Simulation summary

Crystal; Symmetry; Method; Magnetic moment [μB/atom]
1T-LiTiS2; P-3m1; r2SCAN; 0.2
CaVTeO6; P-31c, trigonal; r2SCAN; 0.0